| compound | case | method | remark | result |
|---|---|---|---|---|
| α-cristobalite SiO<sub>2</sub>(101) with 4.9 × 10¹⁴ OCH<sub>3</sub> cm⁻² | etch step (*O)3Si(OCH3) + H2O(g) → (*O)2Si(OCH3)(OH) + *OH (H2O breaking the Si-O back bond), 1.63 nm² cell | r2SCAN+rVV10 | - | theoretical electronic gap of the starting thin slab model, counting surface states 6.24 eV; theoretical E<sub>g</sub> of the thin slab at the TS, surface states included 5.66 eV; theoretical HOMO–LUMO gap of the thin slab with the reaction products adsorbed, including surface states 6.04 eV |
| hydroxylated monoclinic ZrO<sub>2</sub>(-111), with 2.3 terminal OH, 2.3 bridging OH and 2.3 H<sub>2</sub>O per nm² | reaction O-H* + MoO2Cl2 → O-MoO2Cl* + HCl (first ligand exchange), 1.33 nm² cell | r2SCAN+rVV10 | other bonds change too | theoretical thin-slab band gap with surface states for the product surface after any gaseous product has desorbed 2.85 eV |
| otherwise H-covered Si(110) | reaction Ge2H5* + H* → GeH2* + GeH4(g) (elimination from an adsorbed fragment; the group's GeH3 leaves with the other site's H, and its Ge atom bonds to that site) at two bonded surface atoms (Ge-Ge2H5 and Ge-H), 1.25 nm² cell | HSE06-D3(BJ)//r2SCAN+rVV10 | its k-points omit Γ, so the gap may be too wide | theoretical E<sub>gap</sub> (thin slab, incl. surface states, before reaction) 2.48 eV; E<sub>HOMO</sub> − E<sub>vac</sub> of the slab before the reaction step -5.54 eV; lowest unoccupied orbital energy of the unreacted slab on the vacuum scale -3.06 eV; theoretical thin-slab band gap with surface states for the product surface after any gaseous product has desorbed 2.17 eV; highest occupied level of the slab relative to the vacuum level after the reaction and removal of any gaseous product -5.16 eV; vacuum-aligned lowest empty level of the slab after reaction and purge of any gaseous product -2.99 eV |
| slab of Ge(111) whose top-layer atoms are each capped with one H | etch step (*Ge)GeH3 + HF(g) + H2O(g) → *GeH + GeH3F(g) + H2O(g) (HF breaking the last Ge-Ge back bond, with H2O as the proton's relay), 1.25 nm² cell | HSE06-D3(BJ)//r2SCAN+rVV10 | its k-points omit Γ, so the gap may be too wide | theoretical electronic gap of the starting thin slab model, counting surface states 1.82 eV; E<sub>HOMO</sub> − E<sub>vac</sub> of the slab before reaction -4.85 eV; slab conduction band minimum (CBM) including surface states, relative to vacuum, before reaction -3.04 eV; theoretical electronic band gap of the thin slab model at the end of the step, including surface states, with any evolved gas removed 1.82 eV; highest occupied energy level of the slab relative to vacuum after the reaction step and removal of any gaseous product -4.87 eV; lowest unoccupied eigenvalue of the reacted slab, referenced to the vacuum level, with no gas-phase products present -3.05 eV |
| bare Si(001) slab with 2×1 surface periodicity | reaction Ge2H6(g) → Ge2H5* + H* (dissociative adsorption) at facing atoms of two dimer rows (bare Si and bare Si), 2.36 nm² cell | HSE06-D3(BJ)//r2SCAN+rVV10 | a state with two lone dangling bonds may have a lower, spin-polarized form; its k-points omit Γ, so the gap may be too wide | theoretical HOMO–LUMO gap of the thin slab with adsorbed reaction products (including surface states) 0.94 eV |
| clean rutile-type GeO<sub>2</sub>(110) | etch step CH3Cl(g) → CH3 (on 1 O) + Cl (on 1 Ge) (CH3Cl breaking its C-Cl bond), 1.07 nm² cell | HSE06-D3(BJ)//r2SCAN+rVV10 | sensitive to the slab's thickness | theoretical electronic gap of the starting thin slab model, counting surface states 3.49 eV; E<sub>HOMO</sub> − E<sub>vac</sub> of the slab before reaction -9.17 eV; slab conduction band minimum (CBM) including surface states, relative to vacuum, before reaction -5.68 eV; theoretical E<sub>g</sub> of the thin slab at the TS, surface states included 3.35 eV; theoretical HOMO–LUMO gap of the thin slab with the reaction products adsorbed, including surface states 3.33 eV |
| pristine In<sub>0.5</sub>Ga<sub>0.5</sub>As(110) | etch step *AsH2 + *AsH → *As + AsH3(g) (AsH3 forming from AsH2 and a neighbouring AsH; once the site has reacted with 3 HBr), 1.46 nm² cell | r2SCAN+rVV10 | its k-points omit Γ, so the gap may be too wide; the alloy is an ordered stand-in; the product's form varies between like surfaces | theoretical electronic band gap of the thin slab model at the end of the step, including surface states, with any evolved gas removed 1.61 eV |
| a-Si<sub>3</sub>N<sub>4</sub> surface at coverages of 4.3 nm⁻² for NH<sub>2</sub> and 4.3 nm⁻² for NH | etch step (*N)2(*NH)Si(OH) + H2O(g) → (*N)2Si(OH)2···*NH2 (H2O adding across the Si-N back bond (to *NH)), at the Si that starts bonded to O at 1.64, N at 1.71, N at 1.79 and N at 1.86 Å, 1.16 nm² cell | HSE06-D3(BJ)//r2SCAN+rVV10 | one patch of a glass that a learned potential made; one site of one small amorphous model; the surface is metastable, as it has a lower form | theoretical electronic gap of the starting thin slab model, counting surface states 4.48 eV; E<sub>HOMO</sub> − E<sub>vac</sub> of the slab before reaction -5.36 eV; slab conduction band minimum (CBM) including surface states, relative to vacuum, before reaction -0.88 eV |